First-principles data

According to r2SCAN+rVV10, orthorhombic BaAg2GeTe4 in No. 23 has a mass density of 6.08 g cm⁻³, a decomposition energy (negative if stable) of 18 meV per atom, a crystal binding energy relative to isolated atoms of 3.42 eV/atom and a DOS at the Fermi level of 0.05 per eV per atom. At the r²SCAN level, cubic UIr3 in No. 221 shows a mass density of 20.68 g cm⁻³, a decomposition energy (negative if stable) of -110 meV per atom, a crystal binding energy relative to isolated atoms of 7.38 eV/atom and a DOS at the Fermi level of 0.97 per eV per atom. According to r²SCAN, orthorhombic TaPt3 in No. 59 has a mass density of 20.40 g cm⁻³, a decomposition energy (negative if stable) of -73 meV per atom, a crystal binding energy relative to isolated atoms of 7.01 eV/atom and a DOS at the Fermi level of 0.50 per eV per atom. According to r2SCAN+rVV10, trigonal Pt7Au2 in No. 162 has a mass density of 20.90 g cm⁻³, a decomposition energy (negative if stable) of 43 meV per atom, a crystal binding energy relative to isolated atoms of 5.57 eV/atom and a DOS at the Fermi level of 1.21 per eV per atom. At the r²SCAN level, orthorhombic CaTi2N3 in No. 71 shows a mass density of 4.15 g cm⁻³, a decomposition energy (negative if stable) of 28 meV per atom, a crystal binding energy relative to isolated atoms of 6.02 eV/atom and a DOS at the Fermi level of 0.42 per eV per atom. According to r²SCAN, cubic CaSc3AsSe3 in No. 221 has a mass density of 4.69 g cm⁻³, a decomposition energy (negative if stable) of 70 meV per atom, a crystal binding energy relative to isolated atoms of 4.93 eV/atom and a DOS at the Fermi level of 0.42 per eV per atom. At the r2SCAN+rVV10 level, ZrTeS in P3m1 shows a mass density of 5.15 g cm⁻³, a decomposition energy (negative if stable) of 7 meV per atom, a crystal binding energy relative to isolated atoms of 5.27 eV/atom and a DOS at the Fermi level of 0.04 per eV per atom. At the r²SCAN level, tetragonal BaCu4O4 in No. 125 shows a mass density of 5.68 g cm⁻³, a decomposition energy (negative if stable) of 66 meV per atom, a crystal binding energy relative to isolated atoms of 4.33 eV/atom and a DOS at the Fermi level of 0.41 per eV per atom. At the r²SCAN level, tetragonal CaCu2Ga2 in No. 129 shows a mass density of 5.85 g cm⁻³, a decomposition energy (negative if stable) of 22 meV per atom, a crystal binding energy relative to isolated atoms of 3.45 eV/atom and a DOS at the Fermi level of 0.43 per eV per atom. Experiment gives Y4Si2O7S3 (phase not stated) a density of 4.451 g/cm³ (100 K, from X-ray cell). At the r²SCAN level, tetragonal Y4Si2O7S3 in No. 141 shows a mass density of 4.43 g cm⁻³, a decomposition energy (negative if stable) of -3 meV per atom and a crystal binding energy relative to isolated atoms of 6.58 eV/atom. At the r2SCAN+rVV10 level, chalcopyrite BeSiAs2 shows a mass density of 4.13 g cm⁻³, a decomposition energy (negative if stable) of -118 meV per atom and a crystal binding energy relative to isolated atoms of 4.00 eV/atom. At the r²SCAN level, orthorhombic Ti2FeRu2Rh3B2 in No. 55 shows a mass density of 9.11 g cm⁻³, a decomposition energy (negative if stable) of 20 meV per atom, a crystal binding energy relative to isolated atoms of 6.16 eV/atom and a DOS at the Fermi level of 0.29 per eV per atom. At the r2SCAN+rVV10 level, trigonal Nb3SBr4Cl3 in No. 156 shows a mass density of 4.64 g cm⁻³, a decomposition energy (negative if stable) of -7 meV per atom and a crystal binding energy relative to isolated atoms of 4.43 eV/atom. Experiment gives DyBO3 (P-1) a density of 7.113 g/cm³ (χ-DyBO3 (triclinic), polymorph made under high pressure). According to r²SCAN, ν-dysprosium borate in No. 2 has a mass density of 6.66 g cm⁻³ and a decomposition energy (negative if stable) of 23 meV per atom. When NbAs (tetragonal, I41md) is measured, the density is 7.93 g/cm³. At the r²SCAN level, NbAs in Pnma shows a mass density of 7.71 g cm⁻³, a decomposition energy (negative if stable) of 69 meV per atom, a crystal binding energy relative to isolated atoms of 5.37 eV/atom and a DOS at the Fermi level of 0.36 per eV per atom. According to r2SCAN+U, WMoO4 in Cmmm has a mass density of 8.08 g cm⁻³ and a decomposition energy (negative if stable) of -52 meV per atom. According to r2SCAN+U, triclinic Mg3Fe4V6O24 in No. 2 has a mass density of 3.55 g cm⁻³ and a decomposition energy (negative if stable) of 2 meV per atom. Measurements on HfMo2 (phase not stated) find a density of 11.5 g/cm³ (approximate). At the r²SCAN level, cubic HfMo2 in No. 227 shows a mass density of 11.43 g cm⁻³, a decomposition energy (negative if stable) of -117 meV per atom, a crystal binding energy relative to isolated atoms of 6.04 eV/atom and a DOS at the Fermi level of 0.47 per eV per atom. According to r²SCAN, monoclinic Er2Mo2Si2C in No. 12 has a mass density of 8.22 g cm⁻³, a decomposition energy (negative if stable) of -24 meV per atom and a DOS at the Fermi level of 0.23 per eV per atom. At the r²SCAN level, MgNb2N3 in P63/mcm shows a mass density of 6.77 g cm⁻³, a decomposition energy (negative if stable) of -92 meV per atom, a crystal binding energy relative to isolated atoms of 6.20 eV/atom and a DOS at the Fermi level of 0.01 per eV per atom. According to r²SCAN, triclinic Li4Bi2O5 in No. 2 has a mass density of 6.15 g cm⁻³, a decomposition energy (negative if stable) of 29 meV per atom and a crystal binding energy relative to isolated atoms of 3.97 eV/atom. At the r²SCAN level, orthorhombic HfZn4 in No. 74 shows a mass density of 9.37 g cm⁻³, a decomposition energy (negative if stable) of 34 meV per atom, a crystal binding energy relative to isolated atoms of 2.63 eV/atom and a DOS at the Fermi level of 0.41 per eV per atom. At the r²SCAN level, monoclinic MgAuF5 in No. 15 shows a mass density of 5.43 g cm⁻³, a decomposition energy (negative if stable) of 20 meV per atom and a crystal binding energy relative to isolated atoms of 3.67 eV/atom. According to r²SCAN, monoclinic FeCoSi in No. 12 has a mass density of 7.38 g cm⁻³, a decomposition energy (negative if stable) of 79 meV per atom, a crystal binding energy relative to isolated atoms of 5.00 eV/atom and a DOS at the Fermi level of 0.47 per eV per atom. According to r2SCAN+rVV10, orthorhombic Ba2YInSe5 in No. 36 has a mass density of 5.42 g cm⁻³, a decomposition energy (negative if stable) of -9 meV per atom and a crystal binding energy relative to isolated atoms of 4.71 eV/atom. At the r²SCAN level, ScIrAl in Pnma (no spin) shows a mass density of 8.59 g cm⁻³, a crystal binding energy relative to isolated atoms of 5.95 eV/atom and a DOS at the Fermi level of 0.537 per eV per atom. According to r²SCAN, orthorhombic Hg5O4Br2 in No. 72 has a mass density of 9.26 g cm⁻³, a decomposition energy (negative if stable) of -4 meV per atom and a crystal binding energy relative to isolated atoms of 1.94 eV/atom. According to r²SCAN, orthorhombic NiVO4 in No. 63 has a mass density of 4.38 g cm⁻³. At the r2SCAN+rVV10 level, monoclinic BaBiAs2 in No. 12 shows a mass density of 6.75 g cm⁻³, a decomposition energy (negative if stable) of 29 meV per atom, a crystal binding energy relative to isolated atoms of 3.44 eV/atom and a DOS at the Fermi level of 0.11 per eV per atom. According to r²SCAN, Cd5In2Te8 in I-4m2 has a mass density of 5.62 g cm⁻³, a decomposition energy (negative if stable) of 8 meV per atom and a crystal binding energy relative to isolated atoms of 2.42 eV/atom. At the HSE level, CuGeAsSe in R3m shows a mass density of 5.49 g cm⁻³ and a decomposition energy (negative if stable) of -10 meV per atom. At the r²SCAN level, rhombohedral BaCa2(AsO4)2 in No. 148 shows a mass density of 4.68 g cm⁻³, a decomposition energy (negative if stable) of 19 meV per atom and a crystal binding energy relative to isolated atoms of 5.15 eV/atom.